Computed values

With a collision-limit estimate on ωB97M-V//PBE0-D3(BJ), we obtain for the gas-phase reaction Cu(MeCp)2 → Cu(MeCp) + MeCp (remark: not checked against measurements) an upper bound on log10(k∞/s⁻¹) at 200 °C of -1.6, an upper bound on log10(k∞/s⁻¹) at 300 °C of 2.1 and an upper bound on log10(k∞/s⁻¹) at 400 °C of 4.6.
With a collision-limit estimate on ωB97M(2)//PBE0-D3(BJ), we obtain for the gas-phase reaction Te(iBu)Cl → TeCl + iBu (remark: not checked against measurements; spin-orbit coupling is treated only roughly) an upper bound on log10(k∞/s⁻¹) at 200 °C of -6.3, an upper bound on log10(k∞/s⁻¹) at 300 °C of -1.9 and an upper bound on log10(k∞/s⁻¹) at 400 °C of 1.2.
Calculations on C at the [11̄0]-tilt Σ3 (111) symmetric grain boundary in bcc Mo (interstitial, 5.82 solute atoms/nm²) with PBEsol + Landauer transport (remark: the same calculation in r2SCAN missed its lab check on pure metals' clean boundaries; may not be converged) yield a ΔRA relative to the clean boundary of 0.288 fΩ m², an AR of 1.06 fΩ m², a mean electron reflectivity of 57.0 % and an area-normalized Landauer conductance of 0.5376 ×10¹⁵ S/m².
Calculations on gaseous Si(CH2SiMe3)F3 (name: trifluoro(trimethylsilylmethyl)silane) with binary-encounter-Bethe (BEB) theory on Hartree-Fock orbitals with an ωB97M-V threshold (remark: not checked against measurements) yield a Maxwellian electron-impact ionization rate coefficient at T_e = 2 eV of 2.2e-16 m³/s, a Maxwellian electron-impact ionization rate coefficient at T_e = 3 eV of 2.2e-15 m³/s, a Maxwellian electron-impact ionization rate coefficient at T_e = 5 eV of 1.7e-14 m³/s and a Maxwellian electron-impact ionization rate coefficient at T_e = 10 eV of 1.1e-13 m³/s.
With harmonic transition-state theory on rev-vdW-DF2, we obtain for the reaction Ta((CH3)3CNH)(NH)* + H* → Ta(NH)* + (CH3)3CNH2* on N-terminated ε-TaN(10-11) (remark: this method missed its lab check on barriers; the saddle is only one stage's, and another may be higher; DFT didn't follow the whole path) a log10 of the forward rate constant in s⁻¹ at 200 °C, per site at unit coverages of -17.1, a log10 of the forward rate constant in s⁻¹ at 300 °C, per site at unit coverages of -11.7, a log10 of the forward rate constant in s⁻¹ at 400 °C, per site at unit coverages of -7.8 and a log10 of the backward rate constant in site⁻¹ s⁻¹ at 300 °C and unit coverages of -1.0.
With RPBE on rescaled r2SCAN geometries, we obtain for one additional O atom incorporated in an amorphous Ti₃₅Al₁₅N₅₀ matrix (no ZPVE, mean of per-cell values) (remark: not checked against measurements; the glass itself settled at a saddle, which makes this unsure; leaves out a cell with no converged saddle; for H in metallic glasses such barriers are mostly above the measured ones; a learned potential made the glass) an overall activation barrier per atom for permeation from triplet O₂ in the gas phase of -1.37 eV.
Calculations on the reaction [C2H3O2]* + Ru(EtCp)2 → EtCp* + [C2H3O2]Ru(EtCp) (Ru(EtCp)2 = bis(ethylcyclopentadienyl)ruthenium) at a full inhibitor layer of acetic acid (bound by AcOH + OH* → C2H3O2* + H2O; 3.4 per nm²) on a-SiO₂ with a surface OH coverage of 4.1 per nm² (1.45 nm² surface unit cell, gas-phase pressure of 10 Pa) with transition-state theory on optB88-vdW//r2SCAN+rVV10 (remark: not checked against measurements; from a constrained structure, not a true saddle; one patch of a glass that a learned potential made; the slab has a lower form; with estimated vibrations) yield a log10 of the first-order rate constant for reaction of the adsorbed species, in s⁻¹, at 250 °C of -17.2.
With PBE0-D3(BJ) on r2SCAN+rVV10 geometries, we obtain for one HF molecule in organosilica glass (SiCOH) with Si:CH3 = 3:2 (model composition Si₂₇C₁₈O₄₅H₅₄) (at the bottleneck of one simulation cell, centered 2.43 Å from the nearest atom of the unperturbed glass, shortest guest–host contact H···H 2.20 Å) (remark: not checked against measurements; the glass is a bond-switching model; a lower path may be missing) an E_TS − E_gas for permeation (TS: highest point of the easiest path through the glass, gas: free-gas reference state) of -0.17 eV and a migration barrier from the lowest-energy site to the highest saddle point on the most favorable path through the glass of 0.34 eV.
With r2SCAN with semicore states, we obtain for an O atom (bonded to 1 In, 1 Ga and 2 Zn at 1.91 to 2.29 Å) in amorphous InGaZnO4 (cooled at 270 K/ps) (defect-free, quenched sample 8) (remark: such values missed their lab check; a learned potential made the glass) an oxygen-17 quadrupolar coupling C_Q of -4.33 MHz.
With HSEsol, we obtain for N on O's site next to interstitial H in α-Al2O3 (R-3c) (in its lowest form at each charge) (remark: not checked against measurements) a relaxation volume in charge state 0 of 3.4 Å^3, a formation energy sensitivity to equibiaxial tensile strain in the (001) plane for the defect with charge 0, ∂E_form/∂ε of -66 meV/%, a strain derivative of the defect formation energy for uniaxial stress along [100] (tensile strain positive), charge state 0, minimum over defect orientations of -34 meV/% and a rate of change of the formation energy with uniaxial-stress tensile strain along [100], q = 0, highest value over orientations of -16 meV/%.
Calculations on an unsupported (1̄11) nanosheet comprising 2 cationic layers of m-Hf₀.₅Zr₀.₅O₂ (P21/c) (Hf and Zr ordered in alternating planes, 4 × (O → 2 F) per face per 44 Å² surface cell) with one-shot HSE06 on r2SCAN+rVV10 orbitals and geometries (remark: not checked against measurements; it may have no barrier to the lower form; only metastable; the k-mesh can miss a band edge) yield a depth of the bulk conduction band minimum below the higher of the two surface vacuum levels of 5.51 eV and an electron affinity E_vac − E_C (bulk E_C, lower of the two faces' vacuum levels) of 4.96 eV.
With ωB97M-V//ωB97X-D3(BJ), we obtain for the gas-phase dissociation B(OH)2⁺ → B(OH)⁺ + OH (remark: not checked against measurements) a dissociation energy (T = 0 K) of 7.16 eV.
Calculations on Ruddlesden-Popper Sr4Ti3O10 with 1 Hf for Ti in 2 formula units (stress-free, space group C2/m, the ideal Ruddlesden-Popper cell's axes a ≤ b, single domain at 0 K and fixed strain) with r2SCAN+rVV10 with PBEsol's Born charges and ε∞ (remark: this method missed its lab check) yield an a-axis large-signal dielectric constant κ for a ±1 MV/cm field swing of 112, a P_a(1 MV/cm) − P_a(0) of 9.86 μC cm⁻² and a W_st (1 MV/cm, E ∥ a) of 4.22 J/cm³.
Calculations on P21/c-phase ZrO₂ doped with germanium (3.12% of cations) and containing uncompensated oxygen vacancies (1.56% of oxygen sites) (fully relaxed, single Zr₃₁GeO₆₃ SQS) with PBEsol (remark: not checked against measurements) yield a relative energy with respect to the ferroelectric Pca2_1 phase of -41.4 meV per formula unit.
Calculations on an interstitial B atom in Si₂CN₄ (Aea2) with HSE06 (remark: a lower state may be missing; the carriers may be the host's own; a charge may not be stable; the host's gap may be too narrow; this method missed its lab check) yield a (2-/3-) level relative to the valence band maximum of 5.04 eV and a (2-/3-) level's depth below the conduction band minimum of 0.77 eV.
Calculations on an O atom (bonded to 3 Ga at 1.83 to 1.96 Å) in amorphous In-Ga-Zn oxide (In:Ga:Zn = 1:4:1) (defect-free, quenched sample 2) with r2SCAN with semicore states (remark: such values missed their lab check; a learned potential made the glass) yield an oxygen-17 quadrupolar coupling C_Q of 5.19 MHz.
With DD-RSH-CAM, we obtain for interstitial Pd in 4H-SiC (P63mc) (remark: a lower state may be missing; this method missed its lab check on levels) a full width at half maximum of the emission band at room temperature for electron capture at charge +1 of 0.45 eV.
Calculations on polar orthorhombic ZrO₂ with Ge substituting for 3.12% of the cations (zero stress, one Zr₃₁GeO₆₄ SQS supercell, coherent switching, oxygen moving across the cation planes, Pbcm pathway) with LDA (remark: the same calculation in r2SCAN+rVV10 missed its lab check; real films switch at far lower fields) yield a forward-switching intrinsic E_c, from the steepest gradient of the energy–polarization path of 14.7 MV/cm and an intrinsic coercive field for backward switching, from the steepest slope of the energy path of 14.7 MV/cm.
With ωB97M-V//ωB97X-D3(BJ), we obtain for the gas-phase dissociation SiF3(NHMe)⁺ → SiF3 + NHMe⁺ (rearranged) (remark: not checked against measurements) a dissociation energy (T = 0 K) of 1.18 eV.
With r2SCAN+rVV10, we obtain for the reaction Si-N + H2 → Si-H + H-N of one molecule with one Si-N bond in hydrogenated amorphous silicon nitride (SiN:H) with 20% H (modelled as Si44N62H26) (at one 1.75 Å bond picked for a low transition state, with the attacked Si bonded to 4 N, and the leaving N to 3 Si at angles of 116° and 133° to the bond) (remark: this method missed its lab check on reaction energies; the glass is a bond-switching model; the attacked bond doesn't fully break) a Δ_rE relative to the infinitely separated molecule and glass, negative if exoergic of -0.33 eV.
With LDA, we obtain for TiO₂:Sc,Mo (rutile, 2 Sc_Ti + 1 Mo_Ti in 8 f.u.) (lowest-energy configuration found, zero stress, space group Imm2, ideal rutile axes a ≤ b) (remark: not checked against measurements) an a of 4.625 Å, a lattice constant b of 4.625 Å, a lattice parameter c of 3.000 Å, a unit-cell volume per formula unit (V/Z) of 32.07 Å^3 and a maximum absolute deviation of the lattice angles α, β, γ from 90° of 2.2 deg.
Calculations on the reaction CHCCHCCCHCO* → CHCCHCCCH* + CO* on Ru(10-11) with harmonic transition-state theory on rev-vdW-DF2 (remark: this method missed its lab check on barriers) yield a log10 of the rate constant of the forward reaction in s⁻¹ at 200 °C of 2.7, a log10 of the rate constant of the forward reaction in s⁻¹ at 300 °C of 4.6, a log10 of the rate constant of the forward reaction in s⁻¹ at 400 °C of 5.9 and a log10 of the backward rate constant in site⁻¹ s⁻¹ at 300 °C and unit coverages of -0.2.
With CCSD(T)//ωB97X-D3(BJ), we obtain for gaseous Si2F6 (name: hexafluorodisilane) a first vertical ionization energy of 13.16 eV, an adiabatic IE of 11.55 eV and an adiabatic electron affinity of 0.46 eV.
Calculations on an In atom (bonded to 6 O at 2.13 to 2.24 Å) in amorphous 3:1:2 indium-gallium-zinc oxide (no defects, quench #2) with LAK on r2SCAN geometries (remark: such values missed their lab check, which had only other elements; a learned potential made the glass) yield a quadrupole coupling constant C_Q of ¹¹⁵In of 60 MHz.
Calculations on an O atom (bonded to 1 In and 2 Zn; 3.48 Å from the defect) at an O vacancy holding two H (charge 0; as two H on metals; the missing O was bonded to 2 In and 2 Ga; nearest metals Ga at 1.7 Å, Ga at 2.2 Å, In at 2.4 Å, In at 2.4 Å and Zn at 3.6 Å) in amorphous 4:2:3 indium-gallium-zinc oxide with HSE06 on r2SCAN geometries (remark: such values missed their lab check; a learned potential made the glass) yield an oxygen-17 quadrupolar coupling C_Q of 5.10 MHz.
Calculations on one Sn atom on free-standing pristine monolayer GaSe (where it lands, in a periodic sheet of 64 atoms) with r2SCAN+rVV10 yield a top filled electronic level, measured from the vacuum level on the side where the atom sits of -4.37 eV and a LUMO level, with the atom-side vacuum level as zero of -3.62 eV.
Calculations on the gas-phase reaction W(C6H6)2 → W(C6H6) + C6H6 with RPBE//PBE0-D3(BJ) (remark: not checked against measurements; a ground state's spin is unsure) yield a ΔH_298K of reaction of 314.1 kJ mol⁻¹.
Calculations on the reaction Ru(chd)(CO)3 → RuC9H8O3(NH2)* (in which the surface's Si-N bond parts, with what it took from the surface in brackets; Ru(chd)(CO)3 = tricarbonyl(1,3-cyclohexadiene)ruthenium) on a-Si₃N₄ with 4.3 NH₂/nm² and 4.3 NH/nm² (1.16 nm² surface unit cell, gas-phase pressure of 10 Pa) with transition-state theory on rev-vdW-DF2//r2SCAN+rVV10 (remark: this method missed its lab check on sticking probabilities; its edge-sharing tetrahedra may be unusually reactive; one patch of a glass that a learned potential made; the slab has a lower form; with estimated vibrations) yield a log10 of the first-order rate constant for reaction of the adsorbed species, in s⁻¹, at 250 °C of -4.8.
With ωB97M-V/C-PCM//B3LYP-D4, we obtain for hydrolytic Si–N scission by the acid H₃O⁺(aq) in a Si(NH₂)₃-NHSiF₃ cluster representing silicon nitride (with 3 extra explicit water molecules and 1 M etchant, via an associative route) (remark: this method missed its lab check; the change with temperature is unreliable; probably overstates the barrier, as another protonated group would leave first; ωB97M-V's Si-N barriers are far below those from measured etch rates) a lg(k/s⁻¹) per bond from Eyring theory at 80 °C and c(etchant) = 1 mol/L of -3.3 and a lg(k/s⁻¹) per bond from Eyring theory at 160 °C and c(etchant) = 1 mol/L of -0.5.
With r2SCAN+rVV10, we obtain for a free-standing (010) film of 7 cation layers cut from brookite (Pbca) TiO2 (indexed on a 9.2 × 5.4 × 5.1 Å cell, bare) (remark: not checked against measurements; the k-mesh can miss a band edge) an E_ea relative to the bulk conduction-band edge (mean of both sides) of 4.72 eV.
Calculations on an O atom (in ClMoO2; bonded to Mo; accepting an H bond from O; one of 2 alike) of the adsorbed product of the step O-H* + MoO2Cl2 → O-MoO2Cl* + HCl on (0001) face of GaN with three quarters of its outermost gallium atoms bound to OH and the remainder to H₂O (adsorbed at an areal density of 0.95/nm²) with HSE06 ΔSCF on r2SCAN+rVV10 geometries (remark: not checked against measurements; the slab has an unscreened polarization field; the surface is metastable, as it has a lower form; the product may have lower forms) yield an O 1s core-level shift (CLS) from the line of O bound to Mo in gas-phase MoO₂Cl₂ of -3.43 eV.
With r2SCAN ΔSCF on r2SCAN+rVV10 geometries, we obtain for a C atom (bonded to 4 C) of intact adsorbed tBuCOOH on clean Cu(111) (adsorbed at an areal density of 1.14/nm²) (remark: not checked against measurements; the hole is probably overscreened in this small cell; a charge-transfer final state, so the main line may lie higher) a core-level C 1s binding-energy shift (relative to C bonded to 4 C in gaseous tBuCOOH, after adding the adsorbate-free surface's work function) of -0.45 eV and a final-state (screening) part of the C 1s shift (relative to C bonded to 4 C in gaseous tBuCOOH, after adding the adsorbate-free surface's work function) of -1.49 eV.